DFT results

## C diffusion along the Σ11 [1-10] symmetric tilt boundary with a (113) boundary plane in fcc Cu
PBEsol results
remark: the same calculation in r2SCAN missed its lab check
energy penalty for substitutional occupancy by C relative to its most stable state there: 1.14 eV
energy of interstitial C above the most favourable C configuration there: 0.00 eV